Calculated properties

compound, theory, length of the O–C bond in the adsorbed state [Å]
CO2* on mixed Ru/Si-terminated RuSi(110) (CsCl structure), rev-vdW-DF2, 1.17